Simulation summary

We ran PBE0-D3(BJ)/SMD//B3LYP-D4 with no outer waters on the aqueous conversion of [Y(C2H3O2)(OH)(H2O)5]⁺ (distorted dodecahedral, singlet, ligand bound by 2 carboxyl O) to [Y(C2H3O2)(OH)(H2O)4]⁺ (pentagonal bipyramidal, singlet, ligand bound by 2 carboxyl O) (balanced by liquid water; ligand, in any protonation state: acetate) (remark: not checked against measurements) and found that its standard-state Gibbs free energy change (25 °C) is -10.5 kJ mol⁻¹.
We ran ωB97M-V/SMD//B3LYP-D4 with no outer waters on the aqueous conversion of [Ba(H3SiO4)(H2O)8]⁺ (capped square antiprismatic, singlet, ligand bound by 1 OH, protonated at O ×2 and coordinated O) to [Ba(H3SiO4)(H2O)6]⁺ (dodecahedral, singlet, ligand bound by 1 O and 1 OH, protonated at O ×2 and coordinated O) (balanced by liquid water; ligand, in any protonation state: silicate) (remark: not checked against measurements) and found that its standard-state Gibbs free energy change (25 °C) is 0.7 kJ mol⁻¹.
We ran LC-ωPBE-D3(BJ)/SMD//B3LYP-D4 with no outer waters on the aqueous conversion of [Pd(CH2N5)(CH3N5)(OH)(H2O)] (square planar, singlet, ligand bound by 2 ring N, protonated at ring N) to [Pd(CH2N5)2(H2O)2] (square planar, singlet, ligand bound by 2 ring N) (balanced by liquid water; ligand, in any protonation state: 5-aminotetrazolate) (remark: not checked against measurements) and found that its standard-state Gibbs free energy change (25 °C) is 5.8 kJ mol⁻¹.
When the aqueous conversion of [Hf(C7H4O3)(OH)2(H2O)3] (distorted capped trigonal prismatic, singlet, ligand bound by 1 carboxyl O and 1 phenolic O) to [Hf(C7H4O3)(OH)2(H2O)2] (octahedral, singlet, ligand bound by 1 carboxyl O and 1 phenolic O) (balanced by liquid water; ligand, in any protonation state: salicylate) is calculated with PBE0-D3(BJ)/SMD//B3LYP-D4 with no outer waters (remark: not checked against measurements), the standard-state Gibbs free energy change (25 °C) is -19.8 kJ mol⁻¹.
When the aqueous conversion of [Cu(C5H8NO2)(H2O)4]⁺ (octahedral, doublet, ligand bound by 1 amine N and 1 carboxyl O) to [Cu(C5H8NO2)(H2O)2]⁺ (square planar, doublet, ligand bound by 1 amine N and 1 carboxyl O) (balanced by liquid water; ligand, in any protonation state: L-prolinate) is calculated with ωB97M-V/SMD//B3LYP-D4 with no outer waters (remark: not checked against measurements), the standard-state Gibbs free energy change (25 °C) is 6.2 kJ mol⁻¹.
When the aqueous conversion of [Ge(C4H3O5)(OH)3]²⁻ (trigonal bipyramidal, singlet, ligand bound by 1 alcohol O and 1 carboxyl O) to [Ge(C4H3O5)(OH)3(H2O)]²⁻ (octahedral, singlet, ligand bound by 1 alcohol O and 1 carboxyl O) (balanced by liquid water; ligand, in any protonation state: L-malate) is calculated with ωB97M-V/SMD//B3LYP-D4 with no outer waters (remark: not checked against measurements), the standard-state Gibbs free energy change (25 °C) is 22.6 kJ mol⁻¹.
We ran LC-ωPBE-D3(BJ)/SMD//B3LYP-D4 with no outer waters on the aqueous conversion of [Hf(C2O4)2(OH)(H2O)2]⁻ (pentagonal bipyramidal, singlet, ligand bound by 4 carboxyl O) to [Hf(C2O4)2(OH)(H2O)3]⁻ (dodecahedral, singlet, ligand bound by 4 carboxyl O) (balanced by liquid water; ligand, in any protonation state: oxalate) (remark: not checked against measurements) and found that its standard-state Gibbs free energy change (25 °C) is 29.8 kJ mol⁻¹.
We ran ωB97M-V/SMD//B3LYP-D4 with no outer waters on the aqueous conversion of [Ru(C6H4O2)2(OH)(H2O)]²⁻ (octahedral, doublet, ligand bound by 4 phenolic O) to [Ru(C6H4O2)2(OH)]²⁻ (square pyramidal, quartet, ligand bound by 4 phenolic O) (balanced by liquid water; ligand, in any protonation state: catecholate) (remark: not checked against measurements) and found that its standard-state Gibbs free energy change (25 °C) is 65.1 kJ mol⁻¹.
We ran ωB97M-V/SMD//B3LYP-D4 with 12 explicit outer waters and a learned potential's vibrations on the aqueous conversion of [Pb(CH2N5)2(H2O)3] (square pyramidal, singlet, ligand bound by 2 ring N) to [Pb(CH2N5)2(H2O)2] (seesaw, singlet, ligand bound by 2 ring N) (balanced by liquid water; ligand, in any protonation state: 5-aminotetrazolate) (remark: not checked against measurements; unsure by about 10 kJ/mol) and found that its standard-state Gibbs free energy change (25 °C) is 3.0 kJ mol⁻¹.
When the aqueous conversion of [Te(C4H4O6)(OH)2] (seesaw, singlet, ligand bound by 1 alcohol O and 1 carboxyl O, protonated at alcohol O and carboxyl O) to [Te(C4H4O6)(OH)2(H2O)2] (octahedral, singlet, ligand bound by 1 alcohol O and 1 carboxyl O, protonated at alcohol O and carboxyl O) (balanced by liquid water; ligand, in any protonation state: L-tartrate) is calculated with ωB97M-V/SMD//B3LYP-D4 with no outer waters (remark: not checked against measurements), the standard-state Gibbs free energy change (25 °C) is 19.3 kJ mol⁻¹.
We ran ωB97M-V/SMD//B3LYP-D4 with no outer waters on the aqueous conversion of [Cu(NO3)(OH)(H2O)4] (octahedral, doublet, ligand bound by 1 O) to [Cu(NO3)(OH)(H2O)2] (square planar, doublet, ligand bound by 1 O) (balanced by liquid water; ligand, in any protonation state: nitrate) (remark: not checked against measurements) and found that its standard-state Gibbs free energy change (25 °C) is -5.9 kJ mol⁻¹.
When the aqueous conversion of [VO(C6H4O2)(OH)2(H2O)]⁻ (distorted octahedral, singlet, ligand bound by 2 phenolic O) to [VO2(C6H5O2)(OH)]⁻ (tetrahedral, singlet, ligand bound by 1 phenolic O, protonated at phenolic O) (balanced by liquid water; ligand, in any protonation state: catecholate) is calculated with ωB97M-V/SMD//B3LYP-D4 with no outer waters (remark: not checked against measurements), the standard-state Gibbs free energy change (25 °C) is -20.5 kJ mol⁻¹.